ordered PbSe0.5Te0.5 in C2/m by PET-OMAD-S (machine-learned potential) => atomic volume 31 Å3/atom